First-principles data

compound & case & theory & remark & calculated first moment of the majority-spin Ge s-derived in-gap band, measured from the VBM [eV] & calculated onset of the majority-spin Ge s-derived gap state above the VBM [eV] & calculated top of the majority-spin Ge s level in the gap above the valence band edge [eV] & occupancy of the majority-spin in-gap Ge s level [%] & Ge character of the majority-spin Ge s level in the band gap [%] \\
\hline
AlN (P63mc) with Ge on 1.39% of the Al sites (6.7×10²⁰ cm⁻³) & periodic array of neutral dopants, at the undoped r2SCAN lattice, no spin-orbit coupling & LAK on r2SCAN geometries & not checked against measurements & 4.01 & 3.93 & 4.04 & 100 & 35 \\